We ran PBEsol ΔSCF on r²SCAN+rVV10 geometries on a surface Ni atom (bonded to 6 Al and 4 Ni, and to Hf of the adsorbate; 0.1 Å below the adsorbate-free surface's top heavy atom) beside intact adsorbed Hf(NMe2)4 on bare NiAl(110) (coverage 1.08 per nm²) (remark: its lab check passed, but had no case like this) and found that its Ni 2p3/2 core-electron binding energy (CEBE) from E_F on a scale anchored to one measured line is 852.98 eV and its Ni 2p3/2 relative binding energy (substrate line set to zero) is 0.11 eV.